CdZn3Sn2O8 (R-3m, No. 166) was studied in r2SCAN, where its a equals 6.215 Å and its cell parameter along the c axis equals 15.20 Å.
An arsenic dopant on a sulfur site (site 1 of 5) in HgZn6S5Se2 (Cm, No. 8) (1 out of 15) was studied in r2SCAN, where its a equals 6.746 Å, its b-axis lattice constant equals 3.895 Å, its cell parameter along the c axis equals 22.86 Å, its average of the 4 shortest interatomic distances from the doping site equals 2.384 Å and its relative change in volume per atom equals 0.492 %.
A tungsten dopant on a molybdenum site in MoAl5 (P6322, No. 182) (1 out of 6) was studied in r2SCAN, where its a equals 4.872 Å, its cell parameter along the c axis equals 8.832 Å, its average of the 12 shortest interatomic distances from the doping site equals 2.774 Å and its relative change in volume per atom equals -0.029 %.
Within r2SCAN, a phosphorus dopant on an antimony site in Al7As5Sb2 (I-4m2, No. 119) (1 out of 4) is found to have an a of 4.081 Å, a cell parameter along the c axis of 40.35 Å, an average of the 4 shortest interatomic distances from the doping site of 2.402 Å and a relative change in volume per atom of -2.616 %.
Within r2SCAN, In3Ga5As7Sb (P1) is found to have an a of 4.150 Å, a b-axis lattice constant of 9.288 Å and a cell parameter along the c axis of 11.09 Å.
A germanium dopant on a silicon site (site 3 of 3) in NbSi7C8 (P-4m2, No. 115) (1 out of 14) was studied in r2SCAN, where its a equals 6.271 Å, its cell parameter along the c axis equals 4.453 Å, its average of the 4 shortest interatomic distances from the doping site equals 1.963 Å and its relative change in volume per atom equals 0.911 %.
A gold dopant on a nickel site in Ni2VPO7 (Cm, No. 8) (1 out of 6) was studied in HSE06, where its a equals 6.425 Å, its b-axis lattice constant equals 8.459 Å, its cell parameter along the c axis equals 4.740 Å, its average of the 6 shortest interatomic distances from the doping site equals 2.391 Å and its relative change in volume per atom equals 2.859 %.
KYIn2Cl6 (R3) was studied in r2SCAN, where its a equals 7.803 Å and its cell parameter along the c axis equals 18.66 Å.
Within r2SCAN, YPd5Al (P4/mmm, No. 123) is found to have an a of 4.082 Å and a cell parameter along the c axis of 7.044 Å.
C substituting for Si in Sr2AgGeSi2 (Fmmm) (1 in 8) was studied in r2SCAN, where its a equals 8.421 Å, its b-axis lattice constant equals 9.302 Å, its cell parameter along the c axis equals 14.50 Å, its average of the 3 shortest interatomic distances from the doping site equals 2.098 Å and its relative change in volume per atom equals -2.838 %.
Cu substituting for Zn in YZnGa (P63mc) (1 in 8) was studied in r2SCAN, where its a equals 4.362 Å, its cell parameter along the c axis equals 7.244 Å, its average of the 3 shortest interatomic distances from the doping site equals 2.531 Å and its relative change in volume per atom equals -0.299 %.
Within r2SCAN, a bismuth dopant on a tin site in AuSn2 (C2/c, No. 15) (1 out of 16) is found to have an a of 8.165 Å, a b-axis lattice constant of 8.086 Å, a cell parameter along the c axis of 5.427 Å, an average of the 8 shortest interatomic distances from the doping site of 3.201 Å and a relative change in volume per atom of 1.414 %.
Hf4S2Se5Te (Pm) was studied in r2SCAN+D3(BJ), where its a equals 6.489 Å, its b-axis lattice constant equals 3.756 Å and its cell parameter along the c axis equals 12.58 Å.
A hafnium dopant on a zirconium site (14-fold site) in Zr3AlN (Cmcm, No. 63) (x_Hf = 8.33%) was studied in r2SCAN, where its a equals 3.367 Å, its b-axis lattice constant equals 11.54 Å, its cell parameter along the c axis equals 8.964 Å, its average of the 2 shortest interatomic distances from the doping site equals 2.272 Å and its relative change in volume per atom equals -0.431 %.
A sulfur dopant on a boron site in TbIr3B2 (P6/mmm, No. 191) (1 out of 12) was studied in PBEsol, where its a equals 5.409 Å, its cell parameter along the c axis equals 3.172 Å, its average of the 6 shortest interatomic distances from the doping site equals 2.387 Å and its relative change in volume per atom equals 1.761 %.
Within PBEsol, a rhenium dopant on an indium site in rock-salt indium arsenide (1 out of 16) is found to have an a of 5.641 Å, an average of the 6 shortest interatomic distances from the doping site of 2.524 Å and a relative change in volume per atom of -0.798 %.
Within PBEsol, VSn3S8 (R-3m, No. 166) is found to have an a of 7.335 Å and a cell parameter along the c axis of 17.09 Å.
A lead dopant on a tantalum site in 2Ha-tantalum diselenide (x_Pb = 5.56%) was studied in r2SCAN+D3(BJ), where its a equals 3.475 Å, its cell parameter along the c axis equals 12.96 Å, its average of the 6 shortest interatomic distances from the doping site equals 2.801 Å and its relative change in volume per atom equals 1.498 %.
Sr3InO (Pm-3m, No. 221) was studied in r2SCAN, where its a equals 5.205 Å, its density ρ equals 4.635 g cm⁻³, its avg. NN distance r_NN equals 2.818 Å and its mean nearest-neighbour (NN) distance of indium for a coordination number of 12 equals 3.681 Å.
A tin dopant on an aluminum site (site 3 of 4) in Ca3YAl8 (P3m1, No. 156) (1 out of 24) was studied in r2SCAN, where its a equals 5.655 Å, its cell parameter along the c axis equals 9.118 Å, its average of the 12 shortest interatomic distances from the doping site equals 3.108 Å and its relative change in volume per atom equals 1.016 %.
C substituting for Si in SnGe5Si2 (Amm2) (1 in 8) was studied in r2SCAN, where its a equals 3.994 Å, its b-axis lattice constant equals 8.048 Å, its cell parameter along the c axis equals 11.34 Å, its average of the 4 shortest interatomic distances from the doping site equals 2.147 Å and its relative change in volume per atom equals -3.141 %.
Within r2SCAN, a germanium dopant on an arsenic site in VMn2As (Fm-3m, No. 225) (1 out of 8) is found to have an a of 5.682 Å, an average of the 8 shortest interatomic distances from the doping site of 2.474 Å and a relative change in volume per atom of 0.199 %.
Within r2SCAN, an antimony dopant on a tin site (site 2 of 2) in NbPd12Sn3 (P4/mmm, No. 123) (1 out of 6) is found to have an a of 3.985 Å, a cell parameter along the c axis of 15.99 Å, an average of the 12 shortest interatomic distances from the doping site of 2.849 Å and a relative change in volume per atom of 0.232 %.
Within HSE06, a titanium dopant on a hafnium site (site 1 of 2) in Hf3ZrO8 (C2/m, No. 12) (1 out of 12) is found to have an a of 9.649 Å, a b-axis lattice constant of 6.427 Å, a cell parameter along the c axis of 4.827 Å, an average of the 6 shortest interatomic distances from the doping site of 1.986 Å and a relative change in volume per atom of -1.196 %.